{"compound": "low-density a-InGaZnO4 (ρ = 5.24 g/cm³)", "system": "O atom (neighbours Zn at 1.83 Å (which has 4 O), Zn at 1.95 Å (4 O), In at 2.13 Å (5 O); 2.4 Å from the defect) at interstitial H (charge -1; as H on metal; nearest metals In at 1.8 Å, In at 1.9 Å, Zn at 2.8 Å, Zn at 3.0 Å and Zn at 3.3 Å)", "method": "HSE06 on r²SCAN geometries", "remark": "such values missed their lab check; a learned potential made the glass; usually not the lowest form at this charge; includes a lasting rearrangement of the glass", "nuclear quadrupole coupling constant C_Q of ¹⁷O [MHz]": 5.19, "quadrupolar asymmetry parameter η_Q": 0.12}
{"compound": "cubic aluminum arsenide", "system": "iridium replacing aluminum", "method": "DD-RSH-CAM", "luminescence band width at 300 K for capture of an electron by the defect with charge +1 [eV]": 0.30}
{"compound": "amorphous HfO2 with 6.7 OH per nm²", "system": "reaction O-H* + PH2(tBu) → O-PH(tBu)* + H2 (PH2(tBu) = (tert-butyl)phosphine), 1.19 nm² cell", "method": "optB88-vdW//r²SCAN+rVV10", "remark": "r2SCAN+rVV10 missed its lab check on barriers; one patch of a glass that a learned potential made; other bonds change too", "ΔE‡ (from the adsorbed state) [eV]": 2.17, "apparent barrier (transition state vs. separated reactants) [eV]": 1.09}
{"compound": "amorphous Ga-Zn oxide (Ga:Zn = 1:5)", "system": "metal with a share of the trapped electrons at an O vacancy holding one H (charge -1; with two electrons trapped on metals)", "method": "LAK ΔSCF on r²SCAN geometries", "remark": "not checked against measurements; a learned potential made the glass; without the cell's charged background, about 0.2 eV higher per unit of positive charge; some sites may ionize in a larger cell; most sites are probably less stable than at charge +1", "mean shift in Zn 2p core-electron binding energy (ΔCEBE) across 9 sites where the atom is zinc, measured from that element's average in the defect-free film [eV]": -0.02, "lowest shift in Zn 2p core-electron binding energy (ΔCEBE) among 9 zinc sites, measured from the zinc mean in the defect-free film [eV]": -0.55, "maximum ΔE_B(Zn 2p) over 9 Zn-occupied sites, referenced to the mean for Zn in the defect-free film [eV]": 0.59}
{"compound": "tetragonal (P42/nmc) HfO2 with La on 12.5% of the cation sites, Ce on 6.25% of the cation sites and compensating vacancies on 3.12% of the O sites", "system": "stress-free, one quasi-random Hf26La4Ce2O62 cell", "method": "r2SCAN meta-GGA", "remark": "the same calculation in r2SCAN+rVV10 missed its lab check; the polar phase is strongly distorted; the tetragonal cell is distorted, and is tetragonal only on average", "relative energy with respect to the ferroelectric Pca2_1 phase [meV per formula unit]": -5.3}
{"compound": "gaseous InCl3(NHMe2)⁺", "system": "doublet, in loosely held pieces, cation of: trichloro(dimethylamine)indium", "method": "ωB97X-D3(BJ)", "d_min(In–Cl) [Å]": 2.246, "distance between In and N [Å]": 4.148}
{"compound": "amorphous SiO2 surface bearing 4.1 OH per square nanometre", "system": "etch step (*O)3Si(OH) + HCl(g) → (*O)2SiCl(OH) + *OH (HCl breaking the Si-O back bond), initial d(Si–O) = 1.59, 1.61, 1.64, 1.65 Å at one Si site, 1.45 nm² supercell", "method": "r²SCAN+rVV10", "remark": "one patch of a glass that a learned potential made; one site of one small amorphous model; the surface is metastable, as it has a lower form", "ΔZPE of activation from the adsorbed state [eV]": 0.04, "ZPE(TS) − ZPE(separated reactants) [eV]": 0.10, "ΔZPE_ads (before reaction) [eV]": 0.06, "ZPVE correction to ΔE_rxn (product relative to separated reactants) [eV]": 0.13}
{"compound": "bare Ir(111) surface", "system": "ordered monolayer of the phosphonic acid C12H27O3P (R-PO(OH)2 → RPO3H* + ½ H2, R = dodecyl), molecular coverage 4.49 nm⁻², 2 per periodic cell", "method": "optB88-vdW on rev-vdW-DF2 geometries", "remark": "not checked against measurements; a thicker slab probably binds a little more strongly", "ΔE_rxn per molecule (vs uncoated surface + gas, negative if favourable) [eV]": -2.65}
{"compound": "amorphous In-Ga-Zn oxide (In:Ga:Zn = 3:1:2)", "system": "H atom (of a hydroxyl; nearest O at 0.984 and 1.99 Å; its O has Zn at 2.09 Å (which has 4 O), In at 2.20 Å (5 O), In at 2.33 Å (6 O)) at interstitial H (charge -1; as a hydroxyl; nearest metals Zn at 2.3 Å, Zn at 2.5 Å, In at 2.8 Å, In at 2.8 Å and Zn at 2.9 Å)", "method": "r2SCAN meta-GGA", "remark": "such values missed their lab check, which had only other elements; a learned potential made the glass; it may ionize in a larger cell; metals trap two of the electrons, and in HSE06 such forms are almost never as stable as charge +1", "²H QCC (C_Q) [MHz]": 0.244, "quadrupolar asymmetry parameter η_Q": 0.02}
{"compound": "bcc tantalum metal", "system": "tantalum-vacancy-assisted migration of tantalum-site silicon, path: the lowest for long-range travel", "method": "GGA-PBEsol", "barrier height for migration [eV]": 0.82}
{"compound": "substitutional Ga on the B site (Ga_B) in freestanding monolayer h-BN", "method": "HSE06 hybrid DFT", "remark": "such values missed their lab check", "ε(1−/0) − E_v [eV]": 4.42, "position of the 0/-1 defect transition level relative to E_vac [eV]": -2.15}
{"compound": "amorphous SiO2 on β-Ga2O3(-201)", "system": "O atom (bonded to 1 Si at 1.66 Å and 2 Ga at 1.97 to 2.29 Å; 1.1 Å into the β-Ga2O3 from the interface) in a stack", "method": "HSE06 ΔSCF", "remark": "atoms' shifts narrowly missed their lab check; one small model of the interface", "O 1s binding energy shift with respect to the average peak position within the β-Ga2O3 [eV]": 0.10}
{"compound": "aqueous-phase hydrolysis of the Si-O linkage by H3O⁺ in the SiF3-OSiH3 cluster representing SiO2", "system": "associative pathway, 3 additional explicit waters, etchant concentration 1 mol/L", "method": "ωB97M-V/SMD//B3LYP-D4", "remark": "this method missed its lab check; probably too high, as the hydronium must stay beside the bond", "G_rel of the 3rd intermediate (adduct, T = 25 °C, zero at isolated reactants) [kJ mol⁻¹]": 58.0, "Gibbs free energy change at 25 °C on going from the separated reactants to transition state 4 (breaking of the Si-O bond) [kJ mol⁻¹]": 64.8, "relative free energy of the product complex (PC) at 25 °C, with the sum of the isolated reactants set to zero [kJ mol⁻¹]": 55.3}
{"compound": "Ga dangling bond (backed by three N) with added H near the interface of SiO2 on the polar faces of Al0.25Ga0.75N", "system": "depth 0.5 Å in Al0.25Ga0.75N from interface 1 between metal-polar (0001) Al0.25Ga0.75N and SiO2", "method": "HSE06 hybrid DFT", "remark": "one site in one model; a lower structure may be missing; the passivant doesn't stay bonded at the defect; the defect moves or rebonds away from this site; not checked against measurements", "binding energy with respect to free atomic hydrogen (positive if favorable) for a Fermi level at the Al0.25Ga0.75N valence band edge [eV]": 4.14, "energy cost of removing the bound H as a free atom with E_F at mid-gap of Al0.25Ga0.75N [eV]": 2.28}
{"compound": "a-InGaO (In:Ga = 1:2)", "system": "In atom (neighbours O at 2.04, 2.13, 2.14, 2.23 and 2.23 Å; nearest metal Ga at 2.95 Å; 4.39 Å from the defect) at an O vacancy (charge +1; the missing O was bonded to 1 In and 2 Ga; nearest metals Ga at 1.8 Å, Ga at 1.9 Å, In at 2.0 Å, Ga at 3.0 Å and Ga at 3.3 Å)", "method": "HSE06 on r²SCAN geometries", "remark": "a learned potential made the glass; this form is never the stable one in HSE06", "site-projected s spin magnetisation (PAW sphere) [electrons]": 0.005, "p component of the local spin magnetization in the PAW sphere [electrons]": 0.002, "spin-up minus spin-down d occupation in the atom's PAW sphere [electrons]": 0.000}
{"compound": "β-silicon nitride", "system": "antisite silicon on the nitrogen sublattice adjacent to aluminum replacing silicon, Cs-symmetric defect, net charge +4", "method": "PBEsol at r²SCAN's lattice", "d_min(Al–N) at the defect [Å]": 1.841}
{"compound": "amorphous indium gallium zinc oxide with an atomic ratio of In:Ga:Zn = 5:1:6", "system": "O atom (bonded to 2 In and 1 Zn at 1.92 to 2.14 Å), defect-free, melt-quenched sample 4", "method": "LAK on r²SCAN geometries", "remark": "such values missed their lab check; a learned potential made the glass", "nuclear quadrupole coupling constant C_Q of ¹⁷O [MHz]": 4.33}
{"compound": "Hf0.5Zr0.5O2 (polar orthorhombic Pca2₁) doped with Al on 18.8% of the cation sublattice and charge-balanced by vacancies on 4.69% of O sites", "system": "zero external stress, one Hf13Zr13Al6O61 SQS supercell, one domain, index 1 for the long axis and 3 for the polar axis, pointing along P relative to fluorite", "method": "DFT-LDA", "remark": "not checked against measurements", "elastic modulus C11 [GPa]": 330, "elastic modulus C22 [GPa]": 341, "elastic modulus C33 [GPa]": 321, "elastic modulus C23 [GPa]": 118, "elastic modulus C13 [GPa]": 102, "elastic modulus C12 [GPa]": 129}
{"compound": "loss of one H atom from adsorbed CH3CH2CH2CH to the surface, forming CH3CH2CH2C* and H*, on Al-terminated RuAl(100)", "method": "harmonic transition-state theory on optB88-vdW//rev-vdW-DF2", "remark": "the same calculation in rev-vdW-DF2 missed its lab check on barriers", "log10 k_f(200 °C) in s⁻¹": -1.9, "log10 k_f(300 °C) in s⁻¹": 0.7, "log10 k_f(400 °C) in s⁻¹": 2.5, "log10 k_b (s⁻¹ per site, unit coverages) at 300 °C": 6.0}
{"compound": "hexagonal ZnO (P63mc) with Mo substituting for 2.78% of the Zn atoms (1.2×10²¹ cm⁻³)", "system": "periodically repeated neutral impurity with 3m point symmetry, at the pure host's r2SCAN lattice constants", "method": "r2SCAN meta-GGA", "remark": "the same calculation in HSE06 missed its lab check", "Δm*_opt/m*_opt due to SOC (rigid-band undoped host, same electron count) [%]": 0.0}
{"compound": "amorphous Ga-Zn oxide (Ga:Zn = 1:2)", "system": "O atom (bonded to 1 Ga and 2 Zn at 1.80 to 1.96 Å), defect-free, quenched sample 2", "method": "LAK on r²SCAN geometries", "remark": "such values missed their lab check; a learned potential made the glass", "nuclear quadrupole coupling constant C_Q of ¹⁷O [MHz]": 5.33}
{"compound": "Y-doped wurtzite AlN with Y on 25% of cation sites, filling adjacent (0001) planes one after another", "system": "Al36Y12N48 supercell, cell shape and volume relaxed to zero stress", "method": "r²SCAN+rVV10", "volume per cation site [Å3]": 24.18, "c/a lattice parameter ratio": 1.634, "mean wurtzite u value": 0.3777}
{"compound": "gaseous OsOF4", "system": "name: tetrafluorooxoosmium", "method": "B2GP-PLYP-D3(BJ)//ωB97X-D3(BJ)", "singlet–triplet electronic energy gap (E_T − E_S) [eV]": 0.50}
{"compound": "TaBr4 adsorbate on Al3Ta(110), Al-terminated", "method": "detailed balance with unit sticking on optB88-vdW//rev-vdW-DF2", "remark": "the same calculation in rev-vdW-DF2 missed its lab check on binding energies", "common logarithm of the desorption rate coefficient k_des in s⁻¹ at 200 °C": -16.5, "common logarithm of the desorption rate coefficient k_des in s⁻¹ at 300 °C": -10.5, "common logarithm of the desorption rate coefficient k_des in s⁻¹ at 400 °C": -6.2}
{"compound": "zinc(II) oxide", "space_group": "P63mc, No. 186", "system": "threading mixed (a+c) dislocation, Burgers vector 1/3⟨11-23⟩, line along [0001], glide plane (1-100), core structure: 5/7 ring, dipole array with cores 18 Å apart", "method": "dielectric-dependent r²SCAN hybrid on r²SCAN geometries", "remark": "the same calculation in r2SCAN missed its lab check; the lowest core is split in two, so its energy depends on the cell; the structures' cores lie at unlike spacings", "relative core energy ΔE_core (vs the r2SCAN ground-state core) [eV/Å]": 0.134}
{"compound": "gas-phase dissociative ionization e⁻ + InMeF2 → InMeF⁺ + F + 2 e⁻", "method": "CCSD(T)//ωB97X-D3(BJ)", "remark": "not checked against measurements", "thermodynamic energy threshold E_thr at 0 K [eV]": 12.02}
{"compound": "FeB-type PtY", "system": "r2SCAN-relaxed structure, b < c < a", "method": "r2SCAN meta-GGA", "G/A (ballistic) across (111) [×10¹⁵ S/m²]": 0.466}
{"compound": "the gas-phase dissociative electron attachment e⁻ + GeCl3(NMe2) → GeCl2(NMe2)⁻ + Cl", "method": "PBE0-D3(BJ)//ωB97X-D3(BJ)", "remark": "not checked against measurements", "thermodynamic energy threshold E_thr at 0 K [eV]": 0.79}
{"compound": "gas-phase dissociation HfCl2(OMe)2⁺ → HfCl(OMe)2 + Cl⁺", "method": "ωB97M-V//ωB97X-D3(BJ)", "remark": "not checked against measurements", "energy change on dissociation at 0 K [eV]": 8.27}
{"compound": "dissociation of adsorbed CH2CH2OH into adsorbed CHCH2OH and H on Ru(0001)", "method": "rev-vdW-DF2", "stretched C-H bond length in the TS geometry (bond breaking) [Å]": 1.63, "magnitude of the imaginary frequency at the transition state in the rigid-slab approximation [cm⁻¹]": 808, "q_Bader(ads) at the TS [e]": -0.34, "E_ZPE(TS) − E_ZPE(IS) [eV]": -0.13}
{"compound": "B-O bond cleavage in [BF2(OH)-OH]⁻ by HF in aqueous solution", "system": "3 extra explicit H2O, [etchant] = 1 M, dissociative mechanism", "method": "PBE0-D3(BJ)/SMD//B3LYP-D4", "remark": "this method missed its lab check; the change with temperature is unreliable; rough, as its top isn't a saddle", "log10 k (Eyring, per bond, k in s⁻¹, 80 °C, 1 M etchant)": 2.7}
{"compound": "Si3H8* on Si-terminated t-MoSi2(112)", "method": "RPBE//rev-vdW-DF2", "remark": "the same calculation in rev-vdW-DF2 missed its lab check", "binding energy to the surface (negative if bound) [eV]": 0.28, "formation energy relative to SiH4(g) and H2(g) [eV]": 0.48}